Zr<sub>4</sub>Al<sub>5</sub>C<sub>7</sub> (space group #194) | r2SCAN+rVV10 | bulk modulus B: 201 GPa